First-principles data

We ran r2SCAN meta-GGA on Ba6SeS4 (C2/m) and found that its Ba₆S₅–Ba₆Se₅ mixing energy (C2/m endmembers as reference) is 2.847 meV atom⁻¹.